Within r²SCAN+rVV10, LiPdCl4 (space group #2) is found to have a shear modulus μ of 12.4 GPa, an elastic modulus (E) of 31.5 GPa, a transverse contraction ratio of 0.27, a mass per unit volume of 3.38 g/cm^3, a bulk modulus of elasticity of 21.0 GPa and a Ranganathan–Ostoja-Starzewski anisotropy index of 1.7. Within DFT-r2SCAN, ordered CuAlTe0.5S1.5 (space group #5) is found to have a shear modulus μ of 34.5 GPa, an elastic modulus (E) of 90.1 GPa, a transverse contraction ratio of 0.30, a mass per unit volume of 4.13 g/cm^3, a bulk modulus of elasticity of 76.6 GPa and a Ranganathan–Ostoja-Starzewski anisotropy index of 0.79. MgCd3O4 (space group Pmmm) was studied in DFT-r2SCAN, where its shear modulus μ equals 62.9 GPa, its elastic modulus (E) equals 166 GPa, its transverse contraction ratio equals 0.32, its mass per unit volume equals 7.22 g/cm^3, its bulk modulus of elasticity equals 151 GPa and its Ranganathan–Ostoja-Starzewski anisotropy index equals 0.03. Sc2MgAu2Zn2Al (space group #115) was studied in DFT-r2SCAN, where its shear modulus μ equals 40.9 GPa, its elastic modulus (E) equals 108 GPa, its transverse contraction ratio equals 0.32, its mass per unit volume equals 8.00 g/cm^3, its bulk modulus of elasticity equals 101 GPa and its Ranganathan–Ostoja-Starzewski anisotropy index equals 2.1. Measurements on Tb2S3 (Pnma) find a density of 6.35 g/cm³ (orthorhombic). α-Tb2S3 was studied in DFT-r2SCAN, where its shear modulus μ equals 45.7 GPa, its elastic modulus (E) equals 116 GPa, its transverse contraction ratio equals 0.27, its mass per unit volume equals 6.31 g/cm^3, its bulk modulus of elasticity equals 84.4 GPa and its Ranganathan–Ostoja-Starzewski anisotropy index equals 0.27. CuC5N2H5I (space group #2) was studied in r²SCAN+rVV10, where its shear modulus μ equals 8.7 GPa, its elastic modulus (E) equals 22.9 GPa, its transverse contraction ratio equals 0.32, its mass per unit volume equals 2.87 g/cm^3, its bulk modulus of elasticity equals 16.2 GPa and its Ranganathan–Ostoja-Starzewski anisotropy index equals 7.4. La3Rh2IrSn3 (space group #189) was studied in DFT-r2SCAN, where its shear modulus μ equals 33.3 GPa, its elastic modulus (E) equals 90.1 GPa, its transverse contraction ratio equals 0.35, its mass per unit volume equals 9.36 g/cm^3, its bulk modulus of elasticity equals 103 GPa and its Ranganathan–Ostoja-Starzewski anisotropy index equals 0.45. Within r²SCAN+rVV10, C12H17FN2O3 (space group #2) is found to have a shear modulus μ of 5.5 GPa, an elastic modulus (E) of 14.5 GPa, a transverse contraction ratio of 0.31, a mass per unit volume of 1.44 g/cm^3, a bulk modulus of elasticity of 11.8 GPa and a Ranganathan–Ostoja-Starzewski anisotropy index of 2.5. Within DFT-r2SCAN, Hf3B4 (space group #71) is found to have a shear modulus μ of 203 GPa, an elastic modulus (E) of 468 GPa, a transverse contraction ratio of 0.15, a mass per unit volume of 11.8 g/cm^3, a bulk modulus of elasticity of 222 GPa and a Ranganathan–Ostoja-Starzewski anisotropy index of 0.13. Within r²SCAN+rVV10, Ag3ZrTe4 (space group #215) is found to have a shear modulus μ of 4.3 GPa, an elastic modulus (E) of 12.1 GPa, a transverse contraction ratio of 0.40, a mass per unit volume of 6.07 g/cm^3, a bulk modulus of elasticity of 19.5 GPa and a Ranganathan–Ostoja-Starzewski anisotropy index of 4.2. Within DFT-r2SCAN, HfZr2Ni3Al3 (space group #38) is found to have a shear modulus μ of 73.7 GPa, an elastic modulus (E) of 190 GPa, a transverse contraction ratio of 0.29, a mass per unit volume of 7.26 g/cm^3, a bulk modulus of elasticity of 151 GPa and a Ranganathan–Ostoja-Starzewski anisotropy index of 1.5. Within DFT-r2SCAN, Sc4CuZnGa2 (space group R-3m) is found to have a shear modulus μ of 52.7 GPa, an elastic modulus (E) of 132 GPa, a transverse contraction ratio of 0.25, a mass per unit volume of 5.12 g/cm^3, a bulk modulus of elasticity of 88.3 GPa and a Ranganathan–Ostoja-Starzewski anisotropy index of 0.99. MnGa2SeS3 (space group P1) was studied in DFT-r2SCAN, where its shear modulus μ equals 23.5 GPa, its elastic modulus (E) equals 59.8 GPa, its transverse contraction ratio equals 0.27, its mass per unit volume equals 3.86 g/cm^3, its bulk modulus of elasticity equals 43.0 GPa and its Ranganathan–Ostoja-Starzewski anisotropy index equals 1.1. Within DFT-r2SCAN, Rh4Pd2In2C (space group #123) is found to have a shear modulus μ of 70.6 GPa, an elastic modulus (E) of 189 GPa, a transverse contraction ratio of 0.34, a mass per unit volume of 11 g/cm^3, a bulk modulus of elasticity of 194 GPa and a Ranganathan–Ostoja-Starzewski anisotropy index of 0.43. Within r²SCAN+rVV10, BaAu2SnSb (space group #119) is found to have a shear modulus μ of 20.8 GPa, an elastic modulus (E) of 56.6 GPa, a transverse contraction ratio of 0.36, a mass per unit volume of 9.73 g/cm^3, a bulk modulus of elasticity of 69.5 GPa and a Ranganathan–Ostoja-Starzewski anisotropy index of 0.71. Within DFT-r2SCAN, Ni5Sn (space group Cmmm) is found to have a shear modulus μ of 77.8 GPa, an elastic modulus (E) of 205 GPa, a transverse contraction ratio of 0.32, a mass per unit volume of 9.58 g/cm^3, a bulk modulus of elasticity of 188 GPa and a Ranganathan–Ostoja-Starzewski anisotropy index of 0.79. C4H2CoN2O5S (space group #4) was studied in r²SCAN+rVV10, where its shear modulus μ equals 16.8 GPa, its elastic modulus (E) equals 43.6 GPa, its transverse contraction ratio equals 0.30, its mass per unit volume equals 2.56 g/cm^3, its bulk modulus of elasticity equals 30.2 GPa and its Ranganathan–Ostoja-Starzewski anisotropy index equals 1.8. La2CuGa (space group #225) was studied in DFT-r2SCAN, where its shear modulus μ equals 19.1 GPa, its elastic modulus (E) equals 51.2 GPa, its transverse contraction ratio equals 0.34, its mass per unit volume equals 6.60 g/cm^3, its bulk modulus of elasticity equals 53.7 GPa and its Ranganathan–Ostoja-Starzewski anisotropy index equals 0.16. Within DFT-r2SCAN, Ag4In5Ga2 (space group #2) is found to have a shear modulus μ of 12.8 GPa, an elastic modulus (E) of 35.9 GPa, a transverse contraction ratio of 0.40, a mass per unit volume of 8.20 g/cm^3, a bulk modulus of elasticity of 57.3 GPa and a Ranganathan–Ostoja-Starzewski anisotropy index of 2.5. Within DFT-r2SCAN, La2Zr3Zn2 (space group R3m) is found to have a shear modulus μ of 31.6 GPa, an elastic modulus (E) of 81.2 GPa, a transverse contraction ratio of 0.29, a mass per unit volume of 6.53 g/cm^3, a bulk modulus of elasticity of 62.3 GPa and a Ranganathan–Ostoja-Starzewski anisotropy index of 0.55. UIn3 (space group Pm-3m) was studied in DFT-r2SCAN, where its shear modulus μ equals 43.8 GPa, its elastic modulus (E) equals 108 GPa, its transverse contraction ratio equals 0.24, its mass per unit volume equals 9.74 g/cm^3, its bulk modulus of elasticity equals 69.3 GPa and its Ranganathan–Ostoja-Starzewski anisotropy index equals 0.09. Measurements on CaB6O10 (P21/c) find a density of 2.546 g/cm³ (single crystal, X-ray density, X-ray diffraction). Within DFT-r2SCAN, CaB6O10 (space group P21/c) is found to have a shear modulus μ of 39.9 GPa, an elastic modulus (E) of 101 GPa, a transverse contraction ratio of 0.26, a mass per unit volume of 2.54 g/cm^3, a bulk modulus of elasticity of 69.2 GPa and a Ranganathan–Ostoja-Starzewski anisotropy index of 1.1. Zr6IrGe2 (space group #189) was studied in DFT-r2SCAN, where its shear modulus μ equals 56.2 GPa, its elastic modulus (E) equals 147 GPa, its transverse contraction ratio equals 0.31, its mass per unit volume equals 8.06 g/cm^3, its bulk modulus of elasticity equals 128 GPa and its Ranganathan–Ostoja-Starzewski anisotropy index equals 0.46. MnAs2O7 (space group #4) was studied in r²SCAN+U, where its shear modulus μ equals 34.1 GPa, its elastic modulus (E) equals 87.2 GPa, its transverse contraction ratio equals 0.28, its mass per unit volume equals 4.00 g/cm^3, its bulk modulus of elasticity equals 58.2 GPa and its Ranganathan–Ostoja-Starzewski anisotropy index equals 2.4.